DFT results

Q: What does harmonic transition-state theory on optB88-vdW//rev-vdW-DF2 give for *SiHF₃ → *SiHF₂ + *F over Ir(100) (remark: the same calculation in rev-vdW-DF2 missed its lab check on barriers; the path may rise further; it probably has a faster way to split; only an estimate, as no saddle converged; a reactant or product has no intact minimum; further bonds break past the saddle)?
A: The log10(k_rev/s⁻¹) at 300 °C, per site at unit coverages is 12.6.